r2SCAN+rVV10 predicts that the band of the O-H stretch of weakly hydrogen-bonded OH bonded to Si (the lower in wavenumber of 2 such; 3 modes per cell) at the reacting site before the step O-SiMe3* + Al2Me6 → O-Al2Me5* + SiMe4 (earlier: SiMe3(NMe2) binds at O-H and loses NMe2 as HNMe2) on hydroxylated α-cristobalite SiO2(101) (single silanols, 4.9 OH/nm²) (simulation cell of 1.6 nm²) (remark: such values missed their lab check in r2SCAN+rVV10) has a harmonic wave number of the lowest-energy mode in the band of 3689 cm^-1 and a harmonic wave number of the uppermost mode in the band of 3697 cm^-1.
r2SCAN+rVV10 gives the band of the O-H stretch of hydrogen-bonded OH bonded to Si (3 modes per cell) at the reacting site before the step O-H* + HfCl4 → O-HfCl3* + HCl on β-phase Si3N4 (0001) surface with areal densities of 6.0 OH/nm² and 6.0 NH/nm² (simulation cell of 1.5 nm²) (remark: such values missed their lab check in r2SCAN+rVV10) a harmonic wave number of the lowest-energy mode in the band of 3602 cm^-1, a harmonic wave number of the uppermost mode in the band of 3611 cm^-1, an ω_harm for an E-field along the surface normal of 3602 cm^-1 and a harmonic wavenumber ν̃ probed by an in-plane electric field of 3607 cm^-1.
r2SCAN+rVV10 predicts that the band of the scissor of SH2 bonded to Zn (3 modes per cell) at the reacting site after the step S-H* + MoO2Cl2 → S-MoO2Cl* + HCl on mixed adlayer of H2S, SH and H on sphalerite-structure ZnS(110), formed by adsorbing one molecule per top-layer Zn and dissociating a third of the molecules (simulation cell of 1.2 nm²) (remark: the product may have lower forms) has a harmonic wave number of the lowest-energy mode in the band of 1154 cm^-1 and a harmonic wave number of the uppermost mode in the band of 1170 cm^-1.
r2SCAN+rVV10 gives the band of the bend of SiH bonded to three Si (the higher in wavenumber of 2 such; 2 modes per cell) at the reacting site after the step Ge2H6(g) → GeH3* + GeH3* (at two bonded surface atoms (bare Ge and bare Ge)) on otherwise H-terminated Si(110) (simulation cell of 1.3 nm²) (remark: the product may have lower forms) a harmonic wave number of the lowest-energy mode in the band of 653 cm^-1 and a harmonic wave number of the uppermost mode in the band of 660 cm^-1.